First-principles data

## monoclinic AuAgBaF₆ (C2), [001], [010] shear strain component = +6.75%
revPBE0 results
computed Eg^dir: 3.403 eV
strain energy Es: -2.255 meV per atom
shear stress σs: -0.392 GPa

## rhombohedral BaGeF₆ (R-3m), fixed BaSiF₆ cell
PBEsol+D3(BJ) results
computed Eg^dir: 6.136 eV

## tetragonal SiGe (P-4m2), under uniaxial strain of +3% in the [100] direction
r2SCAN results
computed Eg^dir: 0.436 eV

## orthorhombic AlInPSb (Pmm2)
HSE12s results
computed Eg^dir: 0.931 eV

## monoclinic Ag₂CO₃ (P2₁/m), [001], [010] shear strain component = +1.5%
HISS results
computed Eg^dir: 3.641 eV
strain energy Es: 0.227 meV per atom
shear stress σs: 0.360 GPa

## MgMoN2 (P63/mmc), -1% uniaxial strain along [0001]
PBEsol results
computed Eg^dir: 1.603 eV

## MgCdSe2 (P-4m2)
GLLB-SC results
computed Eg^dir: 2.914 eV

## orthorhombic InSbS₃ (Pmn2₁)
r2SCAN+D3(BJ) results
computed Eg^dir: 1.036 eV

## monoclinic Lu₂Ac₂Te₅S (Cm), -2.4% biaxial strain parallel to (010), zero out-of-plane strain
r2SCAN results
computed Eg^dir: 0.940 eV

## monoclinic InNaCs₂Br₄ (P2/m), fixed Cs₂NaInI₄ cell
HSE06 results
computed Eg^dir: 4.087 eV

## Al2BPAs2 (P3m1)
HSE06 results
computed Eg^dir: 1.127 eV

## tetragonal K₄IClBr₂ (I-4), +2.25% (001) biaxial strain
evGW0@r2SCAN results
computed Eg^dir: 7.176 eV